First-principles data

InGaZnO4 in the amorphous phase, O atom (bonded to 1 In, 2 Ga and 1 Zn; 3.29 Å from the defect) at an O vacancy holding one H (charge -1; as H on metal; the missing O was bonded to 2 In and 1 Ga; nearest metals Ga at 2.1 Å, Ga at 2.3 Å, In at 2.6 Å, In at 2.8 Å and In at 3.5 Å); HSE06 on r²SCAN geometries (remark: such values missed their lab check; a learned potential made the glass; it may ionize in a larger cell; metals trap two of the electrons, and in HSE06 such forms are almost never as stable as charge +1; the sign means little, as η is near 1); NQCC C_Q for ¹⁷O: 4.07 MHz